Computed values

Formula & Space group & Method & CBM effective mass [mₑ] \\
\hline
Pa$_{3}$Li$_{4}$Se$_{8}$ & #166 & r²SCAN+rVV10 & 40.00 \\
TbPrH$_{2}$Br$_{4}$ & #187 & r²SCAN+rVV10 & 2.90 \\
CdTlSbCl$_{6}$ & #149 & r²SCAN+rVV10 & 1.20 \\
MnRb$_{2}$Br$_{4}$ & #139 & r²SCAN+U+rVV10 & 0.50 \\
RaCuCmO$_{2}$(BO$_{3}$) & #100 & r2SCAN & 1.00 \\
LaTl$_{5}$Se$_{4}$ & #12 & r²SCAN+rVV10 & 0.31 \\
Cu$_{3}$ZnO$_{6}$H$_{6}$Cl$_{2}$ & #164 & r²SCAN+rVV10 & 4.40 \\
CsMgN$_{2}$H$_{3}$ & #62 & r2SCAN & 0.39 \\
C$_{10}$H$_{24}$AlNO & #2 & r²SCAN+rVV10 & 1.70 \\
Li$_{3}$BP$_{2}$O$_{8}$ & #2 & r2SCAN & 0.62 \\
C$_{6}$H$_{12}$CaO$_{14}$P$_{2}$ & #2 & r²SCAN+rVV10 & 3.60 \\
BaO$_{3}$ & #41 & r2SCAN & 1.40 \\
TaLiK$_{2}$O$_{4}$ & #82 & r2SCAN & 0.59 \\
ordered TlIn$_{0.5}$Ga$_{0.5}$Br$_{2}$ & #10 & r²SCAN+rVV10 & 0.32 \\
RaCe₂MnS₅ & I4/mcm & r2SCAN & 1.20 \\
ZrCu$_{2}$BaS$_{4}$ & #23 & r2SCAN & 0.88 \\
Ba$_{2}$PuO$_{10}$As$_{2}$ & #12 & r2SCAN & 9.80 \\
Nb$_{2}$CaLiO$_{6}$F & #119 & r2SCAN & 0.58 \\
vacancy-ordered double perovskite rubidium hexabromostannate & #225 & r²SCAN+rVV10 & 0.35 \\
RbBaAlF6 & P-31c & r2SCAN & 0.58 \\
V$_{2}$OF$_{7}$ & #7 & r²SCAN+U+rVV10 & 20.00 \\
KHSe$_{3}$ & #2 & r²SCAN+rVV10 & 0.42 \\
WSr$_{2}$BaN$_{4}$ & #61 & r2SCAN & 1.50 \\
FeZnBi$_{2}$O$_{6}$ & #146 & r²SCAN+U & 4.30 \\
TlFeCl4 & P21/m & r²SCAN+U+rVV10 & 43.00 \\
YTa3O9 & P1 & r2SCAN & 0.78 \\
HfTiO4 & I41md & r2SCAN & 3.00 \\
SrK$_{6}$I$_{8}$ & #225 & r²SCAN+rVV10 & 0.35 \\
AlNaSiO$_{4}$ & #198 & r2SCAN & 0.52 \\
MnRbI$_{2}$Cl & #123 & r²SCAN+U+rVV10 & 0.31 \\
V$_{3}$Mn$_{2}$O$_{8}$ & #12 & r²SCAN+U & 7.70 \\
B-type aluminum metaphosphate & #14 & r2SCAN & 0.58 \\